Calculated properties

Q: What does AM05 give for a neutral In-on-Cd antisite in CdIn2Se4 [I-42m] (28-atom cell, from the pure elements) (remark: doubtful: it includes the strain energy of another functional's geometry)?
A: The formation energy is 0.68 eV.

Q: What does MACE-MPA-0 (machine-learned potential) give for As substituting for Ge in CaGeO3 perovskite [Pnma] (1 in 8)?
A: The substitution energy is 1.87 eV.

Task: estimate the optB88-vdW result for a (010)-oriented surface of monoclinic RbInP [C2/m, monoclinic] (8.3 Å thin film) (remark: doubtful: it includes the strain energy of another functional's geometry).
Answer: surface energy 0.58 J/m2

Q: What does rVV10 give for a thin film exposing the (110) face of CeAl (approximately 9 Å thick)?
A: The work function is 3.06 eV.

Task: estimate the r2SCAN meta-GGA result for the (100) surface of TaMo3 [P4/nmm] (9.5 Å film).
Answer: surface energy 3.68 J/m2

Task: estimate the HSE06 hybrid DFT result for monoclinic ordered PbS0.25Se0.75 [C2/m, monoclinic].
Answer: calculated band gap 0.81 eV

Task: estimate the DFT (PBEsol) result for a (010)-oriented surface of monoclinic Sr3Al2Sn4 [C2/m, monoclinic] (9.1 Å thin film).
Answer: density of states within about 0.2 eV of the Fermi level 0.420 states/eV per atom

Q: What does r2SCAN meta-GGA give for a (110)-oriented surface of tetragonal Ta4Ru5Zn [P4/mmm, tetragonal] (4.5 Å thin film)?
A: The mean distance to the nearest neighbour is 2.515 Å, the distance between the film's outermost nuclei is 2.510 Å and the shortest distance between two atoms is 2.450 Å.